[DFT-r2SCAN] 3C-SiC (F-43m), interstitial N, charge +1, 2 unpaired electrons: nearest-neighbor N–C distance = 1.33 Å, spring constant for stretching between nitrogen and the closest carbon atom = 42.6 eV/Å², separation between the nitrogen atom and each of its 2 nearest silicon atoms = 1.76 Å, N–Si stretching force constant for the 2 nearest Si neighbors = 14.5 eV/Å²
[DD-PBE0 on HSE06 geometries] A-type lanthanum sesquioxide, pair made of an yttrium substitutional on lanthanum and a missing oxygen atom, charge -1, spin 1/2, on the O site with 6 La at a mean 2.73 Å, about C1 symmetry, nucleus: La with 7 O at 2.35 to 2.83 Å, 3.84 Å from the atom with the most spin (remark: this charge is never the stable one; the defect's images may have set the spin's place): atomic spin population (Voronoi partitioning) = 0.069 electrons
[PBEsol ΔSCF on r2SCAN+rVV10 geometries] hydroxylated m-HfO2(-111) slab with 2.3 singly coordinated and 2.3 bridge-bonded OH groups per nm² of surface, Cl atom (in Cl2OV; bonded to V, and to Hf of the surface) of the adsorbed product of the step O-H* + VOCl3 → O-VOCl2* + HCl, coverage 0.76 per nm² (remark: not checked against measurements; the product may have lower forms): Cl 2p3/2 binding energy shift relative to Cl bonded to V in gas-phase VOCl3 = -2.43 eV
[HSE06-D3//r2SCAN+rVV10] AlEt3 adsorbed on Ge(100)-(2×1), with one OH and one H on each dimer, and every OH on the same side of the row, coverage 0.78 per nm², intact (remark: not checked against measurements; counts from the monomer, though the vapour can be largely dimers; at best metastable, as a reacted form is lower in r2SCAN+rVV10): electronic adsorption energy ΔE_ads, exothermic negative = -1.69 eV
[HSE06 on r2SCAN geometries] AlN (P63mc) with Bi on 2.78% of the N sites (1.3×10²¹ cm⁻³), periodic array of neutral dopants, at the undoped r2SCAN lattice, no spin-orbit coupling (remark: not checked against measurements): theoretical mean energy of the lowest Bi p level in the gap (above the valence band edge) = 1.89 eV, theoretical bottom of the lowest Bi p level in the gap (above the valence band edge) = 1.83 eV, theoretical top of the lowest Bi p level in the gap (above the valence band edge) = 1.94 eV, filling of the lowest Bi p level in the gap = 100 %, share on Bi of the lowest Bi p level in the gap = 46 %
[DFT-r2SCAN] a-InGaZnO (In:Ga:Zn = 3:1:2), O atom (bonded to 1 In and 2 Ga; to 2 In and 2 Ga without the defect; 3.16 Å from the defect) at an O vacancy with one H 2.3 Å away (charge -1; as H on metal; the missing O was bonded to 3 In and 1 Ga; the metals nearest to the vacant site are Ga at 1.8 Å, In at 2.1 Å, In at 2.3 Å, In at 2.7 Å and Zn at 3.0 Å) (remark: such values missed their lab check; a learned potential made the glass; the structure isn't a minimum in HSE06; it may ionize in a larger cell; metals trap two of the electrons, and in HSE06 such forms are almost never as stable as charge +1): ¹⁷O NMR quadrupolar coupling parameter C_Q = 3.69 MHz, quadrupolar asymmetry parameter ηQ = 0.44
[RPBE on rescaled r2SCAN geometries] cubic tantalum(IV) carbide (#225), free-standing (100) nanofilm (thickness 0.67 nm), 3 atomic layers, 300 K, current along [011] (remark: not checked against measurements): ballistic-limit G/W = 8.56 G₀/nm, specific ballistic conductance Gb/A = 0.984 ×10¹⁵ S/m², ballistic G/A as a fraction of the bulk value = 0.929, electrical conductivity normalized to the bulk value for the same constant relaxation time = 0.770
[CCSD(T)//ωB97X-D3(BJ)] homogeneous gas reaction in which ReF6 and BCl3 swap ligands to yield ReClF5 and BCl2F (remark: not checked against measurements; strong spin-orbit coupling is left out): ΔrH(298 K) = -58.0 kJ/mol
[transition-state theory with Eckart tunneling on ωB97M-V//ωB97X-D3(BJ)] homogeneous gas reaction in which GeH4 and Al(C2H5)3 swap ligands to yield GeH3CH2CH3 and AlH(C2H5)2 (remark: not checked against measurements): base-10 logarithm of the high-pressure-limit probability of reaction per collision at 100 °C = -20.4, base-10 logarithm of the high-pressure-limit probability of reaction per collision at 200 °C = -17.1, base-10 logarithm of the high-pressure-limit probability of reaction per collision at 300 °C = -15.0, base-10 logarithm of the high-pressure-limit probability of reaction per collision at 400 °C = -13.4
[r2SCAN on HSE06 geometries] hafnium zirconate (#7), pair made of a titanium substitutional on hafnium and an yttrium substitutional on hafnium, polar orthorhombic phase, Hf and Zr in alternate (001) planes, charge 0, spin 1/2, about C1 symmetry (remark: a lower, rearranged state exists): total net spin on hafnium atoms = -0.01 electrons, total net spin on oxygen atoms = 1.05 electrons, total net spin on titanium atoms = -0.03 electrons, total net spin on yttrium atoms = 0.00 electrons, total net spin on zirconium atoms = -0.01 electrons
[DD-r2SCAN] rutile titanium(IV) oxide, tantalum substitutional on titanium, net spin 0 μB at charge +1 and 1 μB at charge 0 (remark: depends on the cell's size; such barriers missed their lab check, and real ones can be far lower): classical barrier to electron trapping by the defect in charge state +1, from configuration-coordinate curves = 0.01 eV, electron capture barrier from Marcus theory (initial charge state +1) = 0.03 eV
[HSE06 ΔSCF on r2SCAN+rVV10 geometries] (010) β-Ga2O3 hydroxylated to 5.8 bridging and 5.8 terminal OH/nm², O atom (in C4H10GaO3; bonded to C and O) of the adsorbed product of the step O-GaEt2* + O3 → O-GaEt(CH2CH2-OOOH)* (earlier: GaEt3 binds at O-H and loses Et as C2H6), coverage 0.73 per nm² (remark: its lab check passed, but had no case like this; the product may have lower forms; less sure, as electrons probably drifted into a level that the hole pulls down): BE(O 1s) relative to E_vac of the surface prior to adsorption (single-line experimental calibration) = 538.76 eV, binding energy offset of the oxygen 1s photoemission peak from the substrate's own peak = 3.00 eV
[DFT-r2SCAN] amorphous ternary oxide containing gallium and zinc in a mole ratio of 5 to 1, O atom (bonded to 2 Ga and 2 Zn; to 2 Ga and 1 Zn without the defect; 2.42 Å from the defect) at an O vacancy with one H 2.8 Å away (charge -1; as H on metal; the missing O was bonded to 3 Ga; the metals nearest to the vacant site are Ga at 1.5 Å, Ga at 1.6 Å, Ga at 2.3 Å, Ga at 2.9 Å and Ga at 3.1 Å) (remark: such values missed their lab check; a learned potential made the glass; metals trap two of the electrons): ¹⁷O NMR quadrupolar coupling parameter C_Q = 3.17 MHz, quadrupolar asymmetry parameter ηQ = 0.75
[RPBE//rev-vdW-DF2] NH3_ads + O_ads → NH2_ads + OH_ads on mixed Al/Cu-terminated η2-CuAl(001) (b < c < a) (remark: not checked against measurements): reaction energy at infinite separation of the adsorbed species = -0.25 eV
[HISS] near-interface V_Ga-3H complex at Al2O3 on GaN(0001), 0.8 Å into the GaN from interface 1, the Ga face, (0001), of GaN against Al2O3 (remark: one site in one model; a metastable level in HSE06; the defect moves or rebonds away from this site; includes a wider rearrangement of the stack; an unsure charge correction; the same calculation in HSE06 missed its lab check): ε(+4/+3) − E_VBM, GaN = 1.49 eV
[DFT-r2SCAN] oxygen vacancy (V_O) close to the interface between amorphous Y2O3 and amorphous SiO2, 2.7 Å into the amorphous Y2O3 from interface 1, at a site bonded to 4 Y (remark: one site in one model; a nearby site is lower; a lower state of another sort isn't counted; the same calculation in HSE06 missed its lab check): defect effective U parameter centered on charge state 0 = 0.73 eV